r2SCAN gives corundum-type indium(III) oxide (R-3c, #167) (-1.5% (11-20) biaxial strain) a lowest optical phonon at the zone centre (negative if imaginary) of 130.0 cm⁻¹, a mean electronic relative permittivity of 4.435 and a long-wavelength refractive index (mean over directions) of 2.106. Experimentally, unstrained In2O3 (Ia-3) has an electronic permittivity of 4.5 and a refractive index of 2.1.

SG4 gives AsGaIn2Sb2 (P3m1, #156) a lowest optical phonon at the zone centre (negative if imaginary) of 23.19 cm⁻¹.